formula; space group; functional; formation enthalpy [eV atom⁻¹]
CdHg2Se3; F222, #22; DFT (r2SCAN); -0.08
Mg5Zr4; I4/mmm, #139; r2SCAN+D3(BJ); 0.01
Pb2CaNP; P4/mmm; RPA@r2SCAN; 0.07
Hf7P3; P63mc, #186; DFT (PBEsol); -0.91